[LDA] intermetallic YCoAl2 in Cmcm: V/N = 17 Å^3/atom
[r2SCAN] CoSe in P63/mmc: bulk modulus K = 141 GPa
[PET-MAD-S 1.6 (machine-learned potential)] Cu2InBTe4 in I-4: V/N = 26 Å^3/atom
[PET-OMat-S (machine-learned potential)] Pb2SnSSe2 in P-3m1: minimum optical phonon frequency ω_min at the Γ point (imaginary modes negative) = 14.93 cm^-1
[PET-OMat-S (machine-learned potential)] ScAgTe2 in P-421m: E_f = -0.8 eV/atom
[r2SCAN] wurtzite gallium nitride, +2% biaxial strain in the (11-20) plane: strain energy = 11.37 meV/atom, average in-plane stress (tensile positive) = 7.882 GPa
[PBEsol] BaPdSi2 (barium palladium silicide) in R-3m: mean density of states in a window of roughly ±0.2 eV centred on EF = 0.368 states/eV per atom, mean Fermi velocity ⟨vF⟩ = 5.431 10⁵ m/s, Voigt–Reuss–Hill shear modulus = 29.37 GPa, E_VRH = 78.32 GPa, C11 = 144.7 GPa, C12 = 83.25 GPa
[HSE06] GeSi7 in I-42m, +3% biaxial strain in the (001) plane, other dimensions held: calculated band-gap energy = 0.9 eV